Formula  Symmetry  Method  Remark  Formation energy [eV/atom]
K3LuBi2O8  P-3m1, #164  r2SCAN meta-GGA  -  -1.68
RbCrS2  R3m, #160  revTPSS  doubtful: it includes the strain energy of another functional's geometry  -0.94
Ba2TlInBr5Cl  P1  MACE-MPA-0 (machine-learned potential)  -  -1.80
TiMoCu  P4/nmm  DFT (PBEsol)  -  -0.17
BaCa2Al  P4/mmm  r²SCAN+SOC  -  -0.07
KNa2Au3SbP  R3m, #160  DFT (PBEsol)  -  -0.40
TaNi  P4/nmm  DFT (PBEsol)  -  -0.26
Au3Zn  P6_3/mmc, #194  DFT (PBEsol)  -  -0.13
LaYPdZn  F-43m, #216  HSE06 hybrid DFT  -  -0.62
YAuSTe  R-3m, #166  PET-OMAD-S (machine-learned potential)  -  -1.09
Zn3S2Te  I-4m2, #119  DFT-LDA  -  -0.69
YCoSi  P4/nmm, #129  SevenNet-0 (machine-learned potential)  -  -0.78